* F_O in amorphous In-Ga oxide (In:Ga = 2:1), O site, d(O–In) = 2.16, 2.17, 2.25, 2.30 Å in the pristine structure: DD-PBE0 (remark: a learned potential made the glass; not checked against measurements; one site in one model; may include the glass's own relaxation; includes a lasting rearrangement of the glass) transition level ε(+/-) measured down from the CBM -1.03 eV
* the reaction CH3NC(CH3)O* → CH3C(O)NCH2* + H* on Ru(10-15): harmonic transition-state theory on r²SCAN+rVV10//rev-vdW-DF2 (remark: the same calculation in rev-vdW-DF2 missed its lab check on barriers) log10(k_1/s⁻¹), forward step, T = 200 °C 6.0, log10(k_1/s⁻¹), forward step, T = 300 °C 7.2, log10(k_1/s⁻¹), forward step, T = 400 °C 8.0, log10 of the reverse rate coefficient in s⁻¹ per surface site at 300 °C, for unit coverages of the reacting species 5.4
* amorphous Si3N4 with 4.3 NH2 and 4.3 NH per 100 Å² of surface, reaction [C4H7O2]* + MoO2Cl2 → Cl* + [C4H7O2]MoO2Cl at a full inhibitor layer of butanoic acid (bound by nPrCOOH + NH2* → C4H7O2* + NH3; 4.3 per nm²), in-plane cell area 1.16 nm²: rev-vdW-DF2//r²SCAN+rVV10 (remark: not checked against measurements; its edge-sharing tetrahedra may be unusually reactive; one patch of a glass that a learned potential made; other bonds change too; the slab has a lower form) net reaction energy with reactants and products at infinite separation 0.66 eV
* freestanding (101)-oriented ZrO2 thin film 8 cation layers thick, cut from the ferroelectric orthorhombic Pca2_1 phase, polarization along c, 2 F⁻ adsorbed on the positive surface and 2 O replaced by F on the negative surface per 37 Å² cell: r²SCAN+rVV10 (remark: not checked against measurements) mean Bader charge of the cations in cation layer 7 from the face the polarization points toward 2.68 e, mean Bader charge of the cations in cation layer 8 from the face the polarization points toward 2.64 e
* SiMe3(NMe2) adsorbed on hydroxylated α-Al2O3(0001), with 15.3 bridging OH per nm², adsorbed without dissociation, 0.73/nm²: r²SCAN+rVV10 (remark: not checked against measurements) adsorption energy, negative when adsorption is favourable -0.82 eV
* tetragonal polymorph of Hf0.75Zr0.25O2 (P42/nmc), zero stress, one Hf24Zr8O64 special quasirandom structure (SQS): r²SCAN+rVV10 effective coordination number of Hf 6.6, mean interatomic distance from Hf to its bonded neighbors 2.141 Å, effective coordination number of Zr 6.7, mean interatomic distance from Zr to its bonded neighbors 2.153 Å, effective coordination number of O 3.3, mean interatomic distance from O to its bonded neighbors 2.144 Å
* bare TiN(100), ordered monolayer of the phosphonic acid C4H11O3P (R-PO(OH)2 → RPO3H* + ½ H2, R = butyl), 3.2 molecules per nm², 2 per cell: rev-vdW-DF2 (remark: this kind of calculation missed its lab check; such changes were mostly too negative) overlayer-induced change in work function ΔW 0.36 eV
* O at the coincidence interface of Rh(111) with N-terminated WC-type TaN(0001), one solute atom per 1.00 nm², matched at 16:13 surface cells, rotated by 13.9°, TaN strained by 1.5% and 1.5%: RPBE (remark: the same calculation in r2SCAN missed its lab check; an idealized interface, with no sites tried inside the TaN; the fracture surfaces are metastable) Rice-Wang embrittlement energy per solute atom, signed negative for embrittlers and positive for cohesion enhancers, solute ending up on the TaN fracture surface -3.50 eV
* cubic Au (gold) (Fm-3m), freestanding (100) thin film (t = 0.41 nm), [011] transport, 2 ML slab, 300 K: PBEsol + non-self-consistent spin-orbit coupling on rescaled r²SCAN geometries (remark: not checked against measurements) Sharvin conductance per unit width with E_F shifted by -0.2 eV 5.14 G₀/nm, Sharvin conductance per unit width with E_F shifted by -0.1 eV 5.26 G₀/nm, Sharvin conductance per unit width with E_F shifted by +0.1 eV 5.48 G₀/nm, Sharvin conductance per unit width with E_F shifted by +0.2 eV 5.59 G₀/nm
* H2O/2OH defect from one additional water molecule in amorphous In-Ga-Zn-O (cation composition 3:1:1), at a site beside a void where it rests at charge 0 as two hydroxyls, with O bonded to Zn at 2.04 Å, Zn at 2.08 Å, Zn at 2.12 Å, and O bonded to Ga at 2.10 Å, In at 2.12 Å, Zn at 2.12 Å: r²SCAN (remark: a learned potential made the glass; not checked against measurements, and a related check on crystals missed; one site in one model) E(2 OH) − E(intact molecule) -0.48 eV
* cluster of 3 Mo atoms on α-cristobalite SiO2(101) terminated by 2.4 OSi(CH3)3 and 2.4 OH groups per square nanometer: r²SCAN+rVV10 (remark: this method missed its lab check; reactions weren't searched for, so a lower one may exist) energy difference E(surface bonds broken) − E(lowest intact form) -2.12 eV
* Sc4Rh7Ge6 (Im-3m), r2SCAN structure: HSE06 + Boltzmann transport with a constant mean free path (remark: the same calculation in r2SCAN missed its lab check) 295 K Hall concentration (unsigned, from the mean Hall coefficient) 1.82 ×10²² cm⁻³, Hall mobility per nanometre of carrier mean free path (T = 295 K) 1.50 cm2/V·s
* cubic InP (indium(III) phosphide) (F-43m), fully relaxed (001)[110] shear deformation: r²SCAN d(In–P) of the most stretched bond at shear strain γ = 38.5% 2.932 Å
* CsCl-type nickel monoaluminide, substitutional Zn impurity at the Ni site: RPBE (remark: not checked against measurements) diagonal component of the isotropic elastic dipole tensor, P_11 = P_22 = P_33 (positive for lattice expansion) 4.9 eV
* Cl-terminated Si0.5Ge0.5(100)-(2×1) surface with one Cl per dimer atom, etch step H(g) → H (on its neighbour Si), with the surface's Ge-Si parted (the first reaction of H• near the Ge-Si dimer bond of (*Si)2(*SiCl)GeCl), one Si at the site coordinated before the step to Cl at 2.04 Å and Ge at 2.38, 2.39 and 2.46 Å, 1.22 nm² simulation cell: rev-vdW-DF2//r²SCAN+rVV10 (remark: not checked against measurements; its electronic state is in doubt; one random arrangement of the alloy) energy change from the separated reactants to the product -1.30 eV
* Al0.75Sc0.25N (wurtzite), Si content 6.25% of cation sites, compensating cation vacancies 2.08% of cation sites, zero stress, one Al32Sc12Si3N48 special quasirandom structure (SQS): PBEsol open-circuit longitudinal sound velocity along the c axis 8.89 km s⁻¹
* B(OH)2-OSi(OH)3 + H3PO4 reaction in water (B–O cleavage, borosilicate glass cluster model), plus 3 explicit H2O, etchant conc. 1 M, proceeding associatively: LC-ωPBE-D3(BJ)/SMD//B3LYP-D4 (remark: this method missed its lab check) ΔG_RC relative to isolated reactants (T = 25 °C) 21.7 kJ mol⁻¹, Gibbs energy of activation Δ‡G for TS1 measured from the isolated reactants (formation of the B-O bond, 25 °C) 38.3 kJ mol⁻¹, ΔG of the adduct intermediate with respect to the separate reactants at 25 °C 26.5 kJ mol⁻¹, G_rel of transition state 2 (H transfer and B–O bond rupture, 25 °C, zero at the isolated reactants) 48.9 kJ mol⁻¹, G(product complex) − G(separated reactants) at 25 °C 27.6 kJ mol⁻¹
* wurtzite BeO (P63mc), interstitial Na, with the pure elements as reservoirs: rev-vdW-DF2 with HSE06 band edges (remark: a lower state may be missing; not checked against measurements) formation energy for E_F in the middle of the band gap 6.43 eV, equilibrium charge state for a mid-gap Fermi level 1 e
* gaseous Pb(OH)4, name: tetrahydroxolead: ωB97M-V//ωB97X-D3(BJ) proportion of O 2p character in the vertically ionised molecular orbital 97 %, rms radius of the orbital vacated by ionization without geometry relaxation 2.2 Å
* pseudomorphic Pt/Ir(111): r²SCAN+rVV10 (remark: this method missed its lab check on wetting) formation energy per atom of monolayer 1 relative to the unstrained bulk metal (negative = wetting) -0.37 eV, ΔE per atom for adding monolayer 2 from unstrained bulk metal -0.03 eV, ΔE per atom for adding monolayer 3 from unstrained bulk metal 0.07 eV, Δγ for the first monolayer, bulk-metal reference -0.94 J m⁻², energy released per atom on forming the first monolayer from free gas-phase atoms (positive if exothermic) 6.48 eV, ΔE_bury per atom (first ML beneath one substrate layer) 0.62 eV
* Br atom transfer from adsorbed SiBrCl to the Si-terminated (112) surface of tetragonal WSi2, leaving SiCl*: r²SCAN+rVV10//rev-vdW-DF2 (remark: not checked against measurements) surface reaction energy ΔE, each adsorbate in its own cell -0.31 eV
* substitutional CH at the Te site in a freestanding GaTe monolayer: r²SCAN+rVV10 (remark: such values missed their lab check) transition level ε(+/0) measured from the VBM -0.23 eV, donor ionization energy (+/0) 2.08 eV, (+1/0) transition level referenced to vacuum -5.77 eV, acceptor ionization energy (0/-) 0.43 eV, transition level ε(0/-) measured down from the CBM 1.42 eV, (0/-1) transition level referenced to vacuum -5.11 eV
* N on O's site in amorphous In-Ga-Zn oxide (In:Ga:Zn = 3:1:2): HSE06 (relaxed in HSE06) (remark: a learned potential made the glass; not checked against measurements, and a related check on crystals missed; the sites that gave a value needn't be typical) standard deviation over sites of the reaction energy for filling the O vacancy from ½N2 (charge 0 when empty, -1 when filled, Fermi level at the CBM) 0.35 eV, standard deviation over sites of the reaction energy for filling the O vacancy from ½N2 (charge +2 when empty, -1 when filled, Fermi level at the CBM) 0.98 eV
* amorphous oxide of In and Ga in the atomic ratio 3:1, H atom (neighbours Ga at 1.58 Å (which has 3 O), In at 2.20 Å (5 O); nearest O at 2.50 and 2.71 Å) at an O vacancy holding two H (charge +2; as one H on metal and a hydroxyl; the missing O was bonded to 1 In and 2 Ga; nearest metals Ga at 1.7 Å, Ga at 2.2 Å, In at 2.4 Å, In at 3.2 Å and Ga at 3.4 Å): r²SCAN (remark: such values missed their lab check, which had only other elements; a learned potential made the glass; includes a lasting rearrangement of the glass) ²H quadrupolar coupling constant (C_Q) 0.069 MHz, quadrupolar asymmetry parameter η_Q 0.11